The neutral tellurium vacancy in monoclinic Tm₆C₃Te₂ [C2/m] was studied in r²SCAN+rVV10 (remark: 4f moments left out), where its net moment change per monovacancy (ΔM_vac) equals 0.65 μB.
Within r²SCAN, the neutral oxygen vacancy in monoclinic Pb₃BiRu₄O₁₄ [C2] is found to have a net moment change per monovacancy (ΔM_vac) of 0.35 μB.
The neutral oxygen vacancy in rhombohedral CsBa₆Zr₇O₂₁ [R3̄] was studied in PBEsol, where its net moment change per monovacancy (ΔM_vac) equals 0.00 μB.
Within r²SCAN, a neutral Ir vacancy in Ir19Al18Si24 [I4/mmm] is found to have a net moment change per monovacancy (ΔM_vac) of 0.00 μB.
The neutral selenium vacancy in rhombohedral ErGeSe₃ [R3̄] was studied in HSE06+D3 (remark: 4f moments left out), where its net moment change per monovacancy (ΔM_vac) equals 0.00 μB.
Within r²SCAN, the neutral iron vacancy in orthorhombic CaFe₂Al₈Si₂ [Cmcm] is found to have a net moment change per monovacancy (ΔM_vac) of 0.00 μB.
The neutral silver vacancy in tetragonal Ba₈Ag₂SnTe₅ [I4/mmm] was studied in r²SCAN+rVV10, where its net moment change per monovacancy (ΔM_vac) equals 0.89 μB.
The neutral germanium vacancy in tetragonal LiAgHgGeSe₄ [I4̄] was studied in r²SCAN+rVV10, where its net moment change per monovacancy (ΔM_vac) equals 0.00 μB.